DFT results

Calculations on G-type neodymium disilicate (P2_1/c) with r²SCAN yield a bulk modulus B of 93 GPa.